formula & system & theory & remark & quadrupole coupling C_Q of ¹⁷O [MHz] \\
\hline
a-InGaZnO4 (low density, 5.24 g/cc) & O atom (bonded to 1 In and 2 Ga; 3.28 Å from the defect) at interstitial H (charge -1; as a hydroxyl; nearest metals Ga at 2.5 Å, In at 2.6 Å, In at 2.9 Å, Ga at 2.9 Å and In at 3.0 Å) & HSE06 on r²SCAN geometries & such values missed their lab check; a learned potential made the glass; metals trap two of the electrons, and in HSE06 such forms are almost never as stable as charge +1; includes a lasting rearrangement of the glass & 5.19 \\